First-principles data

Sn2SSe (#123), under 2 GPa pressure by LDA → volume 23.8 Å³ per atom
CaAl2TiO6 (#121) by PBEsol+U → calculated min. direct gap 1.642 eV